First-principles data

An O atom (bonded to 2 In and 1 Ga; to 2 In and 2 Ga without the defect; 2.94 Å from the defect) at interstitial H (charge -1; as a hydroxyl; nearest metals Ga at 2.5 Å, In at 2.7 Å, Ga at 2.7 Å, In at 2.9 Å and Ga at 3.1 Å) in amorphous In-Ga-Zn oxide (In:Ga:Zn = 3:1:1) was studied in r2SCAN (remark: such values missed their lab check; a learned potential made the glass; it may ionize in a larger cell; metals trap two of the electrons, and in HSE06 such forms are almost never as stable as charge +1; includes a lasting rearrangement of the glass), where its ¹⁷O NMR quadrupolar coupling parameter C_Q equals 3.45 MHz and its asymmetry parameter η of the electric field gradient tensor equals 0.87. An O atom (bonded to 1 Ga and 3 Zn; 3.09 Å from the defect) at an O vacancy holding two H (charge +2; as one H on metal and a hydroxyl; the missing O was bonded to 4 Zn; nearest metals Zn at 1.8 Å, Zn at 1.9 Å, Zn at 2.1 Å, Zn at 2.4 Å and Zn at 3.4 Å) in amorphous Ga-Zn oxide (Ga:Zn = 1:2) was studied in HSE06 on r2SCAN geometries (remark: such values missed their lab check; a learned potential made the glass), where its ¹⁷O NMR quadrupolar coupling parameter C_Q equals 2.17 MHz. Within LAK on r2SCAN geometries, an O atom (bonded to 3 Ga; 2.98 Å from the defect) at an O vacancy (charge 0; the missing O was bonded to 1 In and 2 Ga; nearest metals Ga at 1.5 Å, Ga at 1.7 Å, In at 2.2 Å, Ga at 3.5 Å and Ga at 3.6 Å) in amorphous In-Ga oxide (In:Ga = 1:5) (remark: such values missed their lab check; a learned potential made the glass; the sign means little, as η is near 1) is found to have a ¹⁷O NMR quadrupolar coupling parameter C_Q of -4.25 MHz. Within HSE06 on r2SCAN geometries, an O atom (bonded to 1 In, 2 Ga and 1 Zn; 3.01 Å from the defect) at an O vacancy with one H 2.7 Å away (charge -1; as H on metal; the missing O was bonded to 1 In and 3 Zn; the metals nearest to the vacant site are In at 1.4 Å, Zn at 2.2 Å, Zn at 2.4 Å, Zn at 3.0 Å and In at 3.2 Å) in amorphous InGaZnO4 (remark: such values missed their lab check; a learned potential made the glass; metals trap two of the electrons, and in HSE06 such forms are almost never as stable as charge +1; includes a lasting rearrangement of the glass) is found to have a ¹⁷O NMR quadrupolar coupling parameter C_Q of -1.52 MHz. An O atom (bonded to 4 In; 3.15 Å from the defect) at interstitial H (charge -1; as H on metal; nearest metals In at 1.8 Å, In at 2.0 Å, Zn at 2.9 Å, Zn at 3.1 Å and In at 3.4 Å) in amorphous In-Zn oxide (In:Zn = 2:1) was studied in HSE06 on r2SCAN geometries (remark: such values missed their lab check; a learned potential made the glass; usually not the lowest form at this charge), where its ¹⁷O NMR quadrupolar coupling parameter C_Q equals 1.63 MHz. An O atom (bonded to 1 In and 3 Zn at 2.01 to 2.07 Å) in amorphous In-Zn-O with In:Zn = 1:3 (pristine, quenched model 6) was studied in r2SCAN with semicore states (remark: such values missed their lab check; a learned potential made the glass), where its ¹⁷O NMR quadrupolar coupling parameter C_Q equals 3.26 MHz. An O atom (bonded to 3 In and 1 Zn; 2.88 Å from the defect) at an O vacancy holding one H (charge +1; as H on metal; the missing O was bonded to 3 In and 1 Zn; nearest metals In at 2.2 Å, In at 2.3 Å, Zn at 2.7 Å, In at 2.7 Å and Zn at 3.6 Å) in amorphous In-Ga-Zn oxide (In:Ga:Zn = 10:1:1) was studied in LAK on r2SCAN geometries (remark: such values missed their lab check; a learned potential made the glass), where its ¹⁷O NMR quadrupolar coupling parameter C_Q equals 2.79 MHz. An O atom (of a hydroxyl; neighbours Zn at 1.95 Å (which has 4 O), Zn at 2.00 Å (4 O); H at 0.983 Å; 0.98 Å from the defect) at interstitial H (charge +1; as a hydroxyl; nearest metals Zn at 2.4 Å, Zn at 2.6 Å, Zn at 3.1 Å, Ga at 3.1 Å and Zn at 3.1 Å) in amorphous Ga-Zn-O with Ga:Zn = 1:5 was studied in r2SCAN (remark: such values missed their lab check; a learned potential made the glass), where its ¹⁷O NMR quadrupolar coupling parameter C_Q equals 6.82 MHz and its asymmetry parameter η of the electric field gradient tensor equals 0.54. Within LAK on r2SCAN geometries, an O atom (bonded to 4 In at 2.09 to 2.26 Å) in amorphous In2O3 (pristine, quenched model 6) (remark: such values missed their lab check; a learned potential made the glass) is found to have a ¹⁷O NMR quadrupolar coupling parameter C_Q of 2.02 MHz. An O atom (bonded to 2 In and 1 Ga; 2.94 Å from the defect) at interstitial H (charge -1; as a hydroxyl; nearest metals Ga at 2.4 Å, In at 2.7 Å, Ga at 2.8 Å, Ga at 3.1 Å and Ga at 3.2 Å) in amorphous In-Ga oxide (In:Ga = 1:2) was studied in HSE06 on r2SCAN geometries (remark: such values missed their lab check; a learned potential made the glass; metals trap two of the electrons, and in HSE06 such forms are almost never as stable as charge +1; includes a lasting rearrangement of the glass), where its ¹⁷O NMR quadrupolar coupling parameter C_Q equals 5.61 MHz. An O atom (bonded to 3 In and 1 Ga; to 2 In and 1 Ga without the defect; 2.48 Å from the defect) at an O vacancy holding one H (charge -1; as H on metal; the missing O was bonded to 1 In, 2 Ga and 1 Zn; nearest metals Ga at 1.6 Å, Ga at 1.8 Å, Zn at 2.5 Å, In at 2.8 Å and Ga at 3.3 Å) in amorphous indium gallium zinc oxide with an atomic ratio of In:Ga:Zn = 2:3:1 was studied in HSE06 on r2SCAN geometries (remark: such values missed their lab check; a learned potential made the glass; metals trap two of the electrons, and in HSE06 such forms are almost never as stable as charge +1), where its ¹⁷O NMR quadrupolar coupling parameter C_Q equals 3.45 MHz. Within LAK on r2SCAN geometries, an O atom (bonded to 1 In, 1 Ga and 1 Zn at 1.91 to 2.16 Å) in amorphous indium gallium zinc oxide with an atomic ratio of In:Ga:Zn = 2:1:1 (pristine, quenched model 8) (remark: such values missed their lab check; a learned potential made the glass) is found to have a ¹⁷O NMR quadrupolar coupling parameter C_Q of 4.64 MHz. Within r2SCAN with semicore states, an O atom (bonded to 4 In at 2.10 to 2.59 Å) in amorphous In-Ga-O with In:Ga = 1:1 (pristine, quenched model 5) (remark: such values missed their lab check; a learned potential made the glass) is found to have a ¹⁷O NMR quadrupolar coupling parameter C_Q of 4.53 MHz. Within HSE06 on r2SCAN geometries, an O atom (bonded to 2 Ga and 2 Zn; to 2 Ga and 1 Zn without the defect; 3.54 Å from the defect) at an O vacancy holding two H (charge +2; as one H on metal and a hydroxyl; the missing O was bonded to 2 Ga and 1 Zn; nearest metals Ga at 1.9 Å, Ga at 1.9 Å, Ga at 3.5 Å, Zn at 3.8 Å and Ga at 3.8 Å) in amorphous Ga-Zn-O with Ga:Zn = 1:1 (remark: such values missed their lab check; a learned potential made the glass; includes a lasting rearrangement of the glass) is found to have a ¹⁷O NMR quadrupolar coupling parameter C_Q of 5.02 MHz. Within r2SCAN with semicore states, an O atom (bonded to 4 In at 2.14 to 2.25 Å) in amorphous In-Ga oxide (In:Ga = 3:1) (defect-free, quenched sample 6) (remark: such values missed their lab check; a learned potential made the glass) is found to have a ¹⁷O NMR quadrupolar coupling parameter C_Q of -1.96 MHz. An O atom (bonded to 2 In and 2 Zn; 2.68 Å from the defect) at interstitial H (charge -1; as H on metal; nearest metals Zn at 1.7 Å, Zn at 1.8 Å, In at 2.9 Å, Zn at 3.0 Å and Zn at 3.2 Å) in amorphous In-Zn oxide (In:Zn = 1:2) was studied in HSE06 on r2SCAN geometries (remark: such values missed their lab check; a learned potential made the glass; usually not the lowest form at this charge), where its ¹⁷O NMR quadrupolar coupling parameter C_Q equals 2.40 MHz. An O atom (neighbours Zn at 1.98 Å (which has 4 O), In at 2.05 Å (4 O), In at 2.22 Å (6 O); 2.28 Å from the defect) at an O vacancy (charge +2; the missing O was bonded to 3 In and 1 Zn; nearest metals Zn at 2.1 Å, In at 2.2 Å, In at 2.4 Å, In at 2.6 Å and In at 3.5 Å) in amorphous indium gallium zinc oxide with an atomic ratio of In:Ga:Zn = 2:1:3 was studied in LAK on r2SCAN geometries (remark: such values missed their lab check; a learned potential made the glass; includes a lasting rearrangement of the glass), where its ¹⁷O NMR quadrupolar coupling parameter C_Q equals 2.96 MHz and its asymmetry parameter η of the electric field gradient tensor equals 0.42. An O atom (bonded to 4 In at 2.08 to 2.32 Å) in amorphous In-Zn-O with In:Zn = 5:1 (pristine, quenched model 5) was studied in LAK on r2SCAN geometries (remark: such values missed their lab check; a learned potential made the glass), where its ¹⁷O NMR quadrupolar coupling parameter C_Q equals 2.48 MHz. An O atom (bonded to 2 In and 1 Ga; 4.00 Å from the defect) at interstitial H (charge -1; as H on metal; nearest metals In at 1.8 Å, In at 2.0 Å, Ga at 2.7 Å, In at 3.5 Å and In at 3.6 Å) in amorphous In-Ga-O with In:Ga = 2:1 was studied in r2SCAN (remark: such values missed their lab check; a learned potential made the glass; usually not the lowest form at this charge; includes a lasting rearrangement of the glass), where its ¹⁷O NMR quadrupolar coupling parameter C_Q equals 5.63 MHz and its asymmetry parameter η of the electric field gradient tensor equals 0.33. An O atom (bonded to 3 In; 3.96 Å from the defect) at interstitial H (charge -1; as H on metal; nearest metals Ga at 1.5 Å, In at 2.3 Å, Ga at 3.4 Å, Ga at 3.7 Å and Zn at 3.8 Å) in amorphous indium gallium zinc oxide with an atomic ratio of In:Ga:Zn = 3:2:1 was studied in r2SCAN (remark: such values missed their lab check; a learned potential made the glass; usually not the lowest form at this charge; includes a lasting rearrangement of the glass), where its ¹⁷O NMR quadrupolar coupling parameter C_Q equals 6.38 MHz and its asymmetry parameter η of the electric field gradient tensor equals 0.12. Within r2SCAN with semicore states, an O atom (bonded to 1 Ga and 3 Zn at 1.81 to 2.17 Å) in amorphous In-Ga-Zn oxide (In:Ga:Zn = 1:3:2) (defect-free, quenched sample 8) (remark: such values missed their lab check; a learned potential made the glass) is found to have a ¹⁷O NMR quadrupolar coupling parameter C_Q of 3.67 MHz. An O atom (bonded to 2 Ga and 1 Zn; 2.67 Å from the defect) at an O vacancy (charge 0; the missing O was bonded to 2 Ga and 1 Zn; nearest metals Ga at 1.6 Å, Ga at 1.6 Å, Zn at 2.3 Å, Ga at 2.9 Å and Ga at 3.2 Å) in amorphous Ga-Zn-O with Ga:Zn = 5:1 was studied in HSE06 on r2SCAN geometries (remark: such values missed their lab check; a learned potential made the glass), where its ¹⁷O NMR quadrupolar coupling parameter C_Q equals 5.89 MHz. An O atom (bonded to 1 In and 2 Ga; 3.39 Å from the defect) at interstitial H (charge -1; as a hydroxyl; nearest metals Zn at 2.5 Å, Zn at 2.5 Å, Ga at 2.6 Å, Ga at 2.6 Å and Ga at 2.9 Å) in amorphous indium gallium zinc oxide with an atomic ratio of In:Ga:Zn = 1:2:1 was studied in HSE06 on r2SCAN geometries (remark: such values missed their lab check; a learned potential made the glass; metals trap two of the electrons, and in HSE06 such forms are almost never as stable as charge +1; includes a lasting rearrangement of the glass), where its ¹⁷O NMR quadrupolar coupling parameter C_Q equals 5.09 MHz. Within r2SCAN, an O atom (bonded to 3 Ga; 3.16 Å from the defect) at interstitial H (charge -1; as H on metal; nearest metals Ga at 1.6 Å, Ga at 1.8 Å, Ga at 2.8 Å, Ga at 2.8 Å and Ga at 3.0 Å) in amorphous Ga2O3 (remark: such values missed their lab check; a learned potential made the glass; usually not the lowest form at this charge; includes a lasting rearrangement of the glass) is found to have a ¹⁷O NMR quadrupolar coupling parameter C_Q of 6.00 MHz and an asymmetry parameter η of the electric field gradient tensor of 0.34. Within HSE06 on r2SCAN geometries, an O atom (bonded to 1 In, 1 Ga and 1 Zn; 2.83 Å from the defect) at an O vacancy holding one H (charge +1; as H on metal; the missing O was bonded to 1 In, 1 Ga and 1 Zn; nearest metals Ga at 1.9 Å, Zn at 2.2 Å, Zn at 2.7 Å, In at 3.0 Å and Ga at 3.7 Å) in amorphous indium gallium zinc oxide with an atomic ratio of In:Ga:Zn = 2:1:2 (remark: such values missed their lab check; a learned potential made the glass) is found to have a ¹⁷O NMR quadrupolar coupling parameter C_Q of 5.75 MHz. An O atom (bonded to 3 Ga; 2.62 Å from the defect) at an O vacancy (charge +2; the missing O was bonded to 2 Ga and 1 Zn; nearest metals Ga at 2.3 Å, Zn at 2.3 Å, Ga at 2.4 Å, Ga at 3.1 Å and Ga at 3.4 Å) in amorphous Ga-Zn-O with Ga:Zn = 2:1 was studied in LAK on r2SCAN geometries (remark: such values missed their lab check; a learned potential made the glass), where its ¹⁷O NMR quadrupolar coupling parameter C_Q equals 6.10 MHz. Within HSE06 on r2SCAN geometries, an O atom (bonded to 3 In and 1 Ga; 3.96 Å from the defect) at an O vacancy with one H 2.5 Å away (charge -1; as H on metal; the missing O was bonded to 3 In and 1 Zn; the metals nearest to the vacant site are In at 1.6 Å, In at 1.8 Å, Zn at 2.7 Å, In at 2.7 Å and In at 3.3 Å) in amorphous indium gallium zinc oxide with an atomic ratio of In:Ga:Zn = 5:1:3 (remark: such values missed their lab check; a learned potential made the glass; metals trap two of the electrons, and in HSE06 such forms are almost never as stable as charge +1) is found to have a ¹⁷O NMR quadrupolar coupling parameter C_Q of -2.91 MHz. Within r2SCAN with semicore states, an O atom (bonded to 4 Zn at 1.90 to 2.05 Å) in amorphous indium gallium zinc oxide with an atomic ratio of In:Ga:Zn = 5:1:6 (pristine, quenched model 6) (remark: such values missed their lab check; a learned potential made the glass; the sign means little, as η is near 1) is found to have a ¹⁷O NMR quadrupolar coupling parameter C_Q of 3.01 MHz. Within HSE06 on r2SCAN geometries, an O atom (bonded to 1 In, 1 Ga and 2 Zn; 3.21 Å from the defect) at an O vacancy (charge 0; the missing O was bonded to 2 Ga and 1 Zn; nearest metals Ga at 1.0 Å, Ga at 2.0 Å, Zn at 2.4 Å, Zn at 3.1 Å and Zn at 3.6 Å) in amorphous indium gallium zinc oxide with an atomic ratio of In:Ga:Zn = 1:3:6 (remark: such values missed their lab check; a learned potential made the glass; the sign means little, as η is near 1) is found to have a ¹⁷O NMR quadrupolar coupling parameter C_Q of 2.94 MHz. An O atom (bonded to 1 Ga and 3 Zn; 3.27 Å from the defect) at an O vacancy holding one H (charge -1; as H on metal; the missing O was bonded to 1 Ga and 2 Zn; nearest metals Ga at 1.6 Å, Zn at 1.7 Å, Zn at 2.3 Å, Zn at 3.1 Å and Zn at 3.2 Å) in amorphous In-Ga-Zn oxide (In:Ga:Zn = 1:1:4) was studied in r2SCAN (remark: such values missed their lab check; a learned potential made the glass; metals trap two of the electrons, and in HSE06 such forms are almost never as stable as charge +1), where its ¹⁷O NMR quadrupolar coupling parameter C_Q equals -3.17 MHz and its asymmetry parameter η of the electric field gradient tensor equals 0.34. An O atom (bonded to 1 In, 1 Ga and 1 Zn; 2.68 Å from the defect) at an O vacancy holding one H (charge +1; as H on metal; the missing O was bonded to 1 In, 1 Ga and 2 Zn; nearest metals Zn at 1.9 Å, Zn at 1.9 Å, In at 2.2 Å, Ga at 2.5 Å and Ga at 3.6 Å) in amorphous indium gallium zinc oxide with an atomic ratio of In:Ga:Zn = 1:4:1 was studied in LAK on r2SCAN geometries (remark: such values missed their lab check; a learned potential made the glass), where its ¹⁷O NMR quadrupolar coupling parameter C_Q equals 3.97 MHz. An O atom (bonded to 4 In; 2.68 Å from the defect) at interstitial H (charge -1; as H on metal; nearest metals In at 1.9 Å, In at 2.0 Å, In at 2.7 Å, In at 2.9 Å and In at 3.5 Å) in amorphous indium gallium zinc oxide with an atomic ratio of In:Ga:Zn = 4:1:1 was studied in LAK on r2SCAN geometries (remark: such values missed their lab check; a learned potential made the glass; usually not the lowest form at this charge), where its ¹⁷O NMR quadrupolar coupling parameter C_Q equals -2.60 MHz.